tetragonal Zn₄SnSiO₈ (space group I4̄, no. 82) by DFT-LDA (remark: doubtful) → hole mass (harmonic mean over directions) 3.042 m_e
orthorhombic SrZn₂O₃ (space group Immm, no. 71) by r2SCAN meta-GGA → hole mass (harmonic mean over directions) 1.042 m_e
trigonal HgZn₃S₂Te₂ (space group P3m1, no. 156) by HSE06 hybrid DFT (remark: doubtful: the gap is so narrow that the bands may be inverted) → hole mass (harmonic mean over directions) 0.202 m_e
cubic CsNa₂Sb (space group Fm3̄m, no. 225) by r2SCAN meta-GGA → hole mass (harmonic mean over directions) 0.291 m_e
rhombohedral AgLi₄NBr₂ (space group R3̄m, no. 166) by DFT (PBEsol) → hole mass (harmonic mean over directions) 0.831 m_e, shear modulus (Hill average) 17.01 GPa, Young's modulus (Hill average) 44.91 GPa, elastic constant C11 65.08 GPa, elastic constant C12 29.10 GPa
trigonal Al₂WO₆ (space group P3̄1m, no. 162) by WC → hole mass (harmonic mean over directions) 0.800 m_e
tetragonal ZnInGaS₄ (space group I4̄, no. 82) by r2SCAN meta-GGA → hole mass (harmonic mean over directions) 0.503 m_e
monoclinic Ba₂YAu₅S₆ (space group C2/m, no. 12) by DFT (PBEsol) → hole mass (harmonic mean over directions) 0.495 m_e, shear modulus (Hill average) 18.26 GPa, Young's modulus (Hill average) 49.43 GPa, Poisson's ratio (Hill average) 0.353, longitudinal speed of sound in a polycrystal 3.128 km/s
orthorhombic Pb₃S₂Se (space group Immm, no. 71) by rVV10 (remark: doubtful) → hole mass (harmonic mean over directions) 0.136 m_e
Al2TeS2 (space group Cc) by r2SCAN meta-GGA → hole mass (harmonic mean over directions) 0.918 m_e, highest zone-centre vibration of the computed cell 411.4 cm⁻¹, energy of mixing from Al2Te3 and Al2S3 in the Cc structure 52.19 meV/atom
orthorhombic InSc₂Al₂N₅ (space group Imm2, no. 44) by DFT (PBEsol) (remark: doubtful) → hole mass (harmonic mean over directions) 1.106 m_e
monoclinic In₃AlS₆ (space group Cm, no. 8) by r2SCAN+D4 → hole mass (harmonic mean over directions) 0.881 m_e